With DD-r2SCAN, we obtain for an oxygen divacancy (VO–VO) in alpha-quartz SiO2 (total spin moment of 1 μB in the +1 charge state and 0 μB in the 0 charge state, with a metastable structure in the +1 charge state) (remark: one charge is never the lowest (negative U); such values missed their lab check) an emission width at 0 K (electron capture at charge +1) of 0.87 eV and an emission width at 0 K (hole capture at charge 0) of 0.75 eV.

With HSE06, we obtain for As on O's site in alpha-Al2O3 in R-3c (net spin 0 μB at charge +3 and 1 μB at charge +2, in a metastable form at charge +3) (remark: it has rearranged away from the named sites; one charge is never the lowest (negative U); such values missed their lab check) an emission width at 0 K (electron capture at charge +3) of 0.76 eV and an emission width at 0 K (hole capture at charge +2) of 0.63 eV.

Calculations on substitutional O (OC) in diamond (C) (spin magnetic moments of 1 and 0 μB in charge states +1 and 0, respectively) with HISS (remark: the spin is unsure; may be a broken-symmetry spin state; such values missed their lab check) yield an emission width at 0 K (hole capture at charge 0) of 0.35 eV.

Calculations on a defect pair of a H interstitial and an Y dopant on a Zr site (H_i–Y_Zr) in HfZrO4 in No. 7 (spin magnetic moments of 0 and 1 μB in charge states 0 and -1, respectively) with r2SCAN (remark: one charge is never the lowest (negative U); one charge would lose its carrier to a band; the host also self-traps holes; such values missed their lab check) yield an emission width at 0 K (hole capture at charge -1) of 0.64 eV.

Calculations on a defect pair of substitutional Zn and substitutional Zn (ZnSi–ZnSi) in Si-I (spin magnetic moments of 1 and 0 μB in charge states -1 and -2, respectively) with DD-r2SCAN (remark: such values missed their lab check) yield an emission width at 0 K (electron capture at charge -1) of 0.08 eV and an emission width at 0 K (hole capture at charge -2) of 0.06 eV.

Calculations on a P dopant on an Al site (PAl) in wurtzite AlN in No. 186 (total spin moment of 1 μB in the +1 charge state and 0 μB in the 0 charge state, with a metastable structure in the +1 charge state) with HSE06 (remark: one charge is never the lowest (negative U); such values missed their lab check) yield an emission width at 0 K (hole capture at charge 0) of 0.58 eV.

Calculations on a Ga dopant on a Mg site (GaMg) in MgO in No. 225 (spin magnetic moments of 1 and 0 μB in charge states 0 and -1, respectively) with HSE06 (remark: one charge is never the lowest (negative U); such values missed their lab check) yield an emission width at 0 K (hole capture at charge -1) of 0.75 eV.

With DD-r2SCAN, we obtain for a Ni interstitial (Ni_i) in monoclinic HfO2 in No. 14 (spin magnetic moments of 1 and 0 μB in charge states +1 and 0, respectively) (remark: a lower electronic state was found; one vibration describes it poorly; the host also self-traps holes; such values missed their lab check) an emission width at 0 K (hole capture at charge 0) of 0.38 eV.